## B1 N2 Sc1 [R3m]
rSCAN results
atomic volume: 9.9 Å3/atom

## Ag1 Al1 Cu1 Pd1 [F4̄3m]
WC results
atomic volume: 14.1 Å3/atom